Na2RuBr6 (space group Fm-3m) / r²SCAN / net magnetization 0.22 μB/atom
Fe2MnTi3 (space group P4/mmm) / SCAN / net magnetization 0.10 μB/atom
FePtNi10 (space group C2/m), -0.8% uniaxial strain along [010] / GGA-PBEsol / net magnetization 0.79 μB/atom
Au8CoCu (space group Cmmm) / HSE (remark: not the ground state) / net magnetization 0.26 μB/atom
Ni2PdV (space group P4/mmm) / DFT-LDA / net magnetization 0.28 μB/atom
Hg2MgMnTe4 (space group P-4m2) / HSE (remark: not the ground state) / net magnetization 0.62 μB/atom
Fe3Mn5N2 (space group I4/mmm) / GGA-PBEsol (remark: doubtful) / net magnetization 0.54 μB/atom
GeNi5 (space group P2/m) / HSE (remark: doubtful: the cells may be in different spin or electronic states, so their differences needn't come from the stated change) / net magnetization 0.56 μB/atom
FePb (space group P6/mmm) / HISS / net magnetization 1.50 μB/atom
AlCo3 (space group Fm-3m) / AM05 / net magnetization 0.97 μB/atom
CaMn2P2 (space group P-3m1) / DFT-LDA / net magnetization 0.70 μB/atom
Co2NbZn (space group Fm-3m) / r2SCAN+SOC / net magnetization 0.26 μB/atom